DFT results

| Compound | Symmetry | System | Method | Remark | Formation energy [eV] |
|---|---|---|---|---|---|
| ReOF2 | - | neutral Re vacancy in a sheet, 32-atom cell, from the pure elements | hybrid DFT (HSE06) | doubtful: it includes the strain energy of another functional's geometry | 2.48 |
| CrMg$_6$MnO$_8$ | P4/mmm, tetragonal | neutral V$_{O}$ center (next to 4 Mg and 2 Mn), supercell size: 32 atoms, reference: pure elements | OFR2 | doubtful: it includes the strain energy of another functional's geometry | 5.61 |
| Pt2AgTe3 | P-3m1 | neutral Te vacancy, 36-atom cell, from the pure elements | PET-MAD-S 1.6 (machine-learned potential) | - | 2.47 |
| La4In2O | I4/mmm | neutral La vacancy (next to 2 O), 35-atom cell, from the pure elements | hybrid DFT (HSE06) | doubtful: it includes the strain energy of another functional's geometry | 1.65 |
| Ca2LaN2 | R-3m | neutral La vacancy, 35-atom cell, from the pure elements | r2SCAN+D3(BJ) | doubtful | 5.15 |
| In$_{12}$MgSn$_3$ | P4/mmm, tetragonal | neutral Mg$_{In}$ center (site 4 of 5), supercell size: 32 atoms, reference: pure elements | r2SCAN+rVV10 | doubtful: it includes the strain energy of another functional's geometry | -0.23 |
| ordered CaAu$_2$In$_{0.5}$Al$_{1.5}$ | P$\bar{4}$m2, tetragonal | neutral V$_{Al}$ center (5-fold site), supercell size: 30 atoms, reference: pure elements | DFT (PBEsol) | doubtful | 1.48 |
| SSe$_5$Sn$_2$Ta | Cm, monoclinic | neutral F$_{i}$ center, supercell size: 27 atoms, reference: pure elements | r2SCAN+rVV10 | doubtful: it includes the strain energy of another functional's geometry | -1.73 |
| Hf$_6$In$_2$Ru | P$\bar{6}$2m, hexagonal | neutral Ru$_{Hf}$ center (13-fold site), supercell size: 27 atoms, reference: pure elements | hybrid DFT (HSE06) | doubtful: it includes the strain energy of another functional's geometry | 0.19 |
| Al$_8$Hf$_3$Sc | P3m1, trigonal | neutral Sc$_{Hf}$ center (next to 12 Al, 3 Hf and 1 Sc), supercell size: 36 atoms, reference: pure elements | MS-PBEl | doubtful: it includes the strain energy of another functional's geometry | 0.07 |
| TiTe | I41md | neutral N interstitial, 36-atom cell, Ti-rich | r2SCAN+SOC | - | -0.34 |
| ordered Mg$_{0.2}$Hg$_{0.8}$Te | Cm, monoclinic | neutral Mg$_{i}$ center, supercell size: 30 atoms, reference: pure elements | PET-MAD-S 1.6 (machine-learned potential) | - | 0.02 |
| orthorhombic BaO$_3$Ti | - | neutral V$_{Ba}$ center, supercell size: 30 atoms, reference: pure elements | DFT (PBEsol) | doubtful | 9.15 |
| Nb4InGaC2 | P-6m2 | neutral Ar interstitial, 32-atom cell, from the pure elements | hybrid DFT (HSE06) | doubtful: it includes the strain energy of another functional's geometry | 7.50 |
| Pb3SnS3Se | R3m | neutral S-on-Se antisite, 32-atom cell, from the pure elements | r2SCAN+rVV10 | doubtful: the cells may differ in a second way, such as a distortion that only some of them made, so their differences needn't come from the stated change | -0.13 |
| Sc2In3GaN6 | P3m1 | neutral Ga-on-In antisite (site 1 of 3), 36-atom cell, from the pure elements | PET-MAD-S 1.6 (machine-learned potential) | - | -0.19 |